First-principles data

[r²SCAN-L] Sc3Au2Al3Zn (Cm) (remark: doubtful: it includes the strain energy of another functional's geometry): formation energy = -0.6 eV/atom